First-principles data

* the reaction SiBrI3* → SiI3* + Br* on Si-terminated ZrSi2(021) (axes c < a < b): harmonic transition-state theory on optB88-vdW//rev-vdW-DF2 (remark: the same calculation in rev-vdW-DF2 missed its lab check on barriers; an adsorbed state has a lower form, perhaps behind a barrier; the surface itself rearranges; only an estimate, as no saddle converged) log10 of the forward rate coefficient in s⁻¹ at 200 °C 10.2, log10 of the forward rate coefficient in s⁻¹ at 300 °C 10.4, log10 of the forward rate coefficient in s⁻¹ at 400 °C 10.6
* surface reaction CHNH₂_ads → CNH₂_ads + H_ads on single-crystal Pt(111): harmonic transition-state theory on r2SCAN+rVV10//rev-vdW-DF2 (remark: the same calculation in rev-vdW-DF2 missed its lab check on barriers) log10 of the forward rate coefficient in s⁻¹ at 200 °C 7.5, log10 of the forward rate coefficient in s⁻¹ at 300 °C 8.7, log10 of the forward rate coefficient in s⁻¹ at 400 °C 9.6, log10 k_b (s⁻¹ per site, unit coverages) at 300 °C 1.8
* breakup of surface-bound (CH₃)₂NNH₂ into adsorbed N(CH₃)₂ and NH₂ fragments on the (111) face of rhodium already carrying 7.9 NH per square nanometer, supercell area of 1.01 nm²: harmonic transition-state theory on rev-vdW-DF2 (remark: this method missed its lab check on clean surfaces' barriers; the layer rearranges into a higher form than its reference, and a lower one may exist; may be too fast, as any rise to the separated fragments isn't counted) log10 of the forward rate coefficient in s⁻¹ at 200 °C -2.1, log10 of the forward rate coefficient in s⁻¹ at 300 °C 0.2, log10 of the forward rate coefficient in s⁻¹ at 400 °C 1.8, log10 of the reactive sticking coefficient at 300 °C, neglecting site blocking by the layer -11.1
* decomposition of surface-bound Mo(CH₂CHCH₂)₄ to surface-bound Mo(CH₂CHCH₂)₃(CH₂CHCH) and H on Mo(110) with 9.1 coadsorbed NH per nm², supercell area of 1.75 nm²: harmonic transition-state theory on rev-vdW-DF2 (remark: this method missed its lab check on clean surfaces' barriers; the layer rearranges into a higher form than its reference, and a lower one may exist; the layer has a lower arrangement that the search missed; a lower path may have been missed; may be too fast, as any rise to the separated fragments isn't counted) log10 of the forward rate coefficient in s⁻¹ at 200 °C 5.1, log10 of the forward rate coefficient in s⁻¹ at 300 °C 6.6, log10 of the forward rate coefficient in s⁻¹ at 400 °C 7.6